According to r2SCAN, CaP₂O₆ (space group C2/c, monoclinic) has a formation energy of -2.71 eV/atom. In the lab, CaP2O6 (amorphous) shows a formation enthalpy of -587 kcal/mol (298 K).
At the r²SCAN+rVV10 level, KTlO (space group P21/m) shows a formation energy of -1.11 eV/atom.
At the rev-vdW-DF2 level, Sr₂Pb₂Ti₃O₁₀ (space group Imm2, orthorhombic) shows a formation energy of -2.83 eV/atom.
At the r2SCAN level, Ba4ZnSn2WO12 (space group P4/mmm) shows a formation energy of -2.54 eV/atom.